Calculated properties

Within r2SCAN+rVV10, the etch step (*O)SiF3 + HF(g) → *OH + SiF4(g) (HF breaking the last Si-O back bond, with a neighbouring group of the surface as the proton's relay; once the site has reacted with 2 HF) on a-SiO2 (1.4 free OH nm⁻²) (at the Si atom initially coordinated to three F at 1.56, 1.57 and 1.58 Å and one O at 1.59 Å, breaking the 1.59 Å bond, 1.45 nm² supercell) (remark: one patch of a glass that a learned potential made; one site of one small amorphous model; the surface is metastable, as it has a lower form) is found to have a length of the new O-H bond in the product (shorter of two) of 0.96 Å and a length of the new O-H bond in the product (longer of two) of 0.96 Å.
rock salt ZnO with Cd on 25% of the cation sites (stress-free, one quasi-random Zn36Cd12O48 cell) was studied in LDA (remark: the same calculation in r2SCAN+rVV10 missed its lab check), where its relative energy (wurtzite phase = 0) equals 174.5 meV per formula unit.
Within harmonic transition-state theory on r2SCAN+rVV10//rev-vdW-DF2, the reaction WOF2* → WOF* + F* on W(110) (remark: the same calculation in rev-vdW-DF2 missed its lab check on barriers) is found to have a log10 of the forward rate constant in s⁻¹ at 200 °C of 10.7, a log10 of the forward rate constant in s⁻¹ at 300 °C of 11.1, a log10 of the forward rate constant in s⁻¹ at 400 °C of 11.3, a lg(k_rev/s⁻¹) at 300 °C, site-normalised, unit coverages of 8.2 and a reactive sticking coefficient at 300 °C (log10) of 0.0.
The reaction [C4H10N]* + Ru(EtCp)2 → EtCp* + [C4H10N]Ru(EtCp) (Ru(EtCp)2 = bis(ethylcyclopentadienyl)ruthenium) at a full inhibitor layer of butylamine (bound by BuNH2 → C4H10N* + ½ H2; 6.1 per nm²) on clean Cu(111) (cell footprint 1.48 nm²) was studied in optB88-vdW//r2SCAN+rVV10 (remark: not checked against measurements; a surface atom is drawn up, over an unknown barrier; an inhibitor lifts off the surface, over an unknown barrier; from a constrained structure, not a true saddle), where its ΔE‡ relative to the separated reactants equals 4.98 eV and its ETS − EIS, with the adsorbed state as initial state (IS) equals 5.53 eV.
Fe-for-W substitution in a freestanding 2H-phase WSe2 monolayer was studied in rev-vdW-DF2 (remark: a lower bound, as the guest's own compounds aren't counted; not checked against measurements), where its formation energy of the neutral defect, W-rich, relative to body-centred cubic Fe equals 2.18 eV and its formation energy of the neutral defect, Se-rich, relative to body-centred cubic Fe equals 0.70 eV.
Within r2SCAN+rVV10//rev-vdW-DF2, dissociation of adsorbed MoOBr2 into MoBr2* and O* on Si-terminated t-MoSi2(112) (tetragonal) (remark: this method puts whole depositions too far uphill) is found to have a ΔrE for separately adsorbed species of -0.61 eV.
An O atom (bonded to 3 Zn; to 4 Zn without the defect; 3.31 Å from the defect) at interstitial H (charge -1; as a hydroxyl; nearest metals Zn at 2.4 Å, Zn at 2.4 Å, Zn at 2.6 Å, Zn at 2.6 Å and Zn at 2.7 Å) in amorphous Ga-Zn oxide (Ga:Zn = 1:5) was studied in LAK on r2SCAN geometries (remark: such values missed their lab check; a learned potential made the glass; metals trap two of the electrons, and in HSE06 such forms are almost never as stable as charge +1; includes a lasting rearrangement of the glass), where its ¹⁷O C_Q equals 3.95 MHz.
Within ωB97M-V//r2SCAN+rVV10, the reaction B2H6 → B2H6* (in which its B-H bond parts) on a-Si3N4 surface bearing 4.3 NH2 groups and 4.3 NH groups per nm² (cell footprint 1.16 nm²) (remark: not checked against measurements; its edge-sharing tetrahedra may be unusually reactive; one patch of a glass that a learned potential made; other bonds change too; the slab has a lower form) is found to have a reaction energy before product desorption, relative to the separated reactants of -0.99 eV.
the gas-phase ion-pair formation e⁻ + Ta(allyl)Cl4 → TaCl4⁻ + allyl⁺ + e⁻ was studied in ωB97M-V//ωB97X-D3(BJ) (remark: not checked against measurements; far from the other functionals; a ground state's spin is unsure), where its thermodynamic energy threshold E_thr at 0 K equals 7.93 eV.
CH3CHCH* → CH3CHC* + H* on the Al-terminated Al3Ti(110) surface was studied in RPBE//rev-vdW-DF2 (remark: not checked against measurements), where its ΔrE for separately adsorbed species equals 0.26 eV.
Cobalt diffusion by exchange with a vacancy in TiC in Fm-3m (occupying the C lattice site, associated with a missing C atom) was studied in optB86b-vdW on r2SCAN geometries (remark: not checked against measurements), where its binding energy of the solute–vacancy pair (positive values mean binding) equals 0.25 eV.
Within CCSD(T)//ωB97X-D3(BJ), the gas-phase dissociative ionization e⁻ + ZnMe(NSi2H6) → Zn(NSi2H6) + CH3⁺ + 2 e⁻ (remark: not checked against measurements) is found to have a thermodynamic energy threshold E_thr at 0 K of 13.14 eV.
Within LAK ΔSCF on r2SCAN geometries, an O atom (of a hydroxyl; neighbours Zn at 1.96 Å (which has 5 O), Zn at 2.10 Å (4 O), In at 2.25 Å (5 O); H at 0.978 Å; 0.98 Å from the defect) at interstitial H (charge -1; as a hydroxyl; nearest metals Zn at 2.4 Å, In at 2.6 Å, In at 2.6 Å, Zn at 2.8 Å and In at 3.2 Å) in amorphous InGaZnO4 (a-InGaZnO4) (remark: a learned potential made the glass; it may ionize in a larger cell; metals trap two of the electrons, and in HSE06 such forms are almost never as stable as charge +1; includes a lasting rearrangement of the glass; without the cell's charged background, about 0.2 eV higher per unit of positive charge) is found to have an O 1s XPS binding energy shift vs. the mean over O atoms in the defect-free film of 1.43 eV.
the reaction Al(CH3CH(CH2)CH3)F* → AlF* + CH3CH(CH2)CH3* on Al-terminated Al3Ta(110) was studied in optB88-vdW//rev-vdW-DF2 (remark: this method puts whole depositions too far uphill), where its ΔrE for separately adsorbed species equals 0.81 eV.
adsorption structure of WF6 on bare, non-hydroxylated m-ZrO2(-111) (adsorbed as the whole molecule, 0.75 per square nanometre) was studied in ωB97M-V//r2SCAN+rVV10 (remark: not checked against measurements; at best metastable, as a reacted form is lower in r2SCAN+rVV10), where its electronic adsorption energy ΔE_ads, exothermic negative equals -2.69 eV.
B out-diffusion at Si-terminated CoSi2(111) (2.0 B atoms/nm², from the lowest-energy site at a depth of 2.58–5.16 Å to the lowest-energy site within 2.58 Å below the surface) was studied in RPBE + harmonic transition-state theory on rescaled rev-vdW-DF2 geometries and vibrations (remark: not checked against measurements; the thin clean slab is slightly more stable with its upper planes slid), where its log10 of the rate coefficient in 1/s at 200 °C equals 8.4, its log10 of the rate coefficient in 1/s at 300 °C equals 9.3 and its log10 of the rate coefficient in 1/s at 400 °C equals 9.9.
Within rev-vdW-DF2, Br in place of one Si atom 0.6 Å below the Co/Si-terminated CoSi(100) surface (Br relaxes off the site) (remark: this method missed its lab check on pure metals) is found to have an energy of the impurity at this site relative to the same kind of site 4.4 Å deep (negative means more stable here) of -4.19 eV.
An O atom (bonded to 1 In and 3 Zn; 2.64 Å from the defect) at an O vacancy holding two H (charge 0; as two H on metals; the missing O was bonded to 1 In and 3 Zn; nearest metals Zn at 1.9 Å, Zn at 1.9 Å, In at 2.1 Å, Zn at 2.2 Å and In at 3.6 Å) in amorphous 5:1:6 indium-gallium-zinc oxide was studied in HSE06 on r2SCAN geometries (remark: such values missed their lab check; a learned potential made the glass), where its ¹⁷O C_Q equals 4.58 MHz.
Within r2SCAN+rVV10, the etch step (*Ge)2(*GeH)SiH + HF(g) → (*Ge)2SiHF + *GeH2 (HF breaking the Si-Ge dimer bond) on Si0.5Ge0.5(100)-(2×1) with one H per dimer atom (starting geometry around one Si atom: Si-H bond of 1.49 Å, Si-Ge bonds of 2.38, 2.39 and 2.44 Å, in a cell of 1.22 nm²) (remark: one random arrangement of the alloy) is found to have a zero-point energy contribution to the activation energy from the adsorbed state of -0.06 eV, a difference in zero-point vibrational energy between the transition state and the separated reactants of -0.02 eV, a ΔZPE_ads (before reaction) of 0.04 eV and a ΔZPE of reaction (separated reactants → product) of 0.03 eV.
Within r2SCAN, chlorine interstitial (Cl_i) in amorphous In-Ga oxide with In:Ga = 3:1 (charge -1, as a chloride ion, with Cl bonded to In at 2.43 Å, In at 2.67 Å, In at 2.69 Å) (remark: a learned potential made the glass) is found to have a harmonic frequency of the defect's highest localized mode with the host clamped of 304 cm^-1 and a net atomic charge of that Cl from Bader analysis of -0.64 e.
An O atom (bonded to 2 Si at 1.69 to 1.70 Å and 1 Hf at 2.32 Å; 6.4 Å from the defect's centre; 0.6 Å into the amorphous SiO2 from the interface) at interstitial H (charge +1; 0.4 Å into the amorphous SiO2 from the interface) in a stack of HfO2 (monoclinic, (001) orientation) on SiO2 (amorphous) was studied in r2SCAN ΔSCF on HSE06 geometries (remark: atoms' shifts narrowly missed their lab check; one small model of the interface; includes this model's interface dipole), where its O 1s XPS chemical shift from the mean line inside the monoclinic HfO2 layer of the defect-free stack equals 2.34 eV.
Beryllium on a boron site at a coherent twin boundary (CTB) on (111) in BN in F-43m (rotation-type twin, total supercell charge -1) was studied in r2SCAN, where its Bader charge of Be at the site nearest the fault plane equals 1.70 e, its shortest interatomic distance from Be at the site adjacent to the fault plane (closest site) equals 1.651 Å, its QTAIM charge of Be at a site remote from the fault equals 1.70 e and its distance between Be and its closest neighboring atom, far from the fault equals 1.65 Å.
Within scalar-relativistic ωB97M-V, an isolated neutral Co–Kr atom pair (lowest electronic state found, relative to the separated-atom limit) (remark: not checked against measurements) is found to have a V(r = 1.2 Å) of 44.71 eV, a V(r = 1.3 Å) of 29.14 eV, a V(r = 1.4 Å) of 18.96 eV, a V(r = 1.5 Å) of 12.38 eV, a V(r = 1.6 Å) of 8.140 eV and a V(r = 1.8 Å) of 3.733 eV.
an isolated pair of neutral O and Bi atoms (lowest electronic state found, relative to the separate atoms) was studied in scalar-relativistic LDA (remark: not checked against measurements), where its V(r = 0.5 Å) equals 1058.5 eV, its V(r = 0.6 Å) equals 592.0 eV, its V(r = 0.7 Å) equals 345.5 eV and its V(r = 0.8 Å) equals 209.0 eV.
the gas-phase reaction BMe2(OSiH3) → BMe(OSiH3) + Me was studied in PBE0-D3(BJ) (remark: not checked against measurements), where its bond-breaking enthalpy at 298 K equals 417.4 kJ mol⁻¹ and its entropy of reaction, ΔS_rxn (T = 298 K, P = 1 bar) equals 162 J/(mol K).
Cu on Si's site in diamond cubic Si in Fd-3m (charge -2, spin 1/2, about Cs symmetry, nucleus: Si with 1 Cu at 2.31 Å and 3 Si at 2.34 to 2.37 Å, with the most spin) was studied in HSE06, where its Voronoi atomic spin population ρ equals 0.236 electrons, its integrated s spin density inside the atomic PAW sphere equals 0.028 electrons and its p-projected spin magnetization within the atom's PAW sphere equals 0.087 electrons.
the gas-phase reaction Zr(iPr)(NMe2)3 → Zr(NMe2)3 + iPr was studied in ωB97M(2)//PBE0-D3(BJ) (remark: not checked against measurements), where its bond-breaking enthalpy at 298 K equals 271.2 kJ mol⁻¹.
substitutional Cu on the Al sublattice at the Σ3 (112)/[1-10] STGB in L1_2 Al3Sc (segregation site: most open Al, boundary area per solute atom = 1.64 nm²) was studied in r2SCAN (remark: not checked against measurements), where its segregation energy relative to a substitutional site in bulk Al3Sc (negative = favorable segregation) equals 0.31 eV.
Within ωB97M-V/C-PCM//B3LYP-D4, the nucleophilic cleavage by F⁻ of the Si–N bond in the Si(NHSiH3)(NH2)2-NH2 cluster model of Si3N4 in aqueous media (associative pathway, 3 additional explicit waters, etchant concentration 1 mol/L) (remark: this method missed its lab check) is found to have a Gibbs energy ΔG of the post-reactive complex relative to the reactants at infinite separation (25 °C) of 1.7 kJ mol⁻¹.
a single Rh atom adsorbed on Rh(211) with 23.4 preadsorbed Si atoms per nm² (1.07 nm² of surface per periodic cell) was studied in r2SCAN+rVV10//rev-vdW-DF2 (remark: the same calculation in rev-vdW-DF2 missed its lab check on clean surfaces; the surface itself rearranges; the layer rearranges into a lower form than its reference; an adsorbed state may be short-lived; the layer has a lower arrangement that the search missed; the slab's lower magnetic state isn't used), where its formation energy referenced to solid Rh equals -1.54 eV and its change in adsorption energy relative to the clean surface (positive = weaker binding) equals -1.94 eV.
Within r2SCAN, S substituting for Si at the coincidence interface of Pnma NiSi(010) with Ta-terminated WC-type TaN(0001) (solute at the most compressed of the Si sites, 1.42 nm² of interface per solute, matching 5:19 surface unit cells, rotated 7.4°, TaN at 3.5% and -3% strain) (remark: not checked against measurements; an idealized interface, with no sites tried inside the TaN) is found to have a segregation energy relative to a substitutional site in bulk NiSi (negative = favorable segregation) of -0.15 eV.
Within B3LYP-D4/C-PCM with no outer waters, C5HF6O2⁻ in water (singlet; ligand, in any protonation state: hexafluoroacetylacetonate) is found to have a zero-point energy of 166.1 kJ mol⁻¹.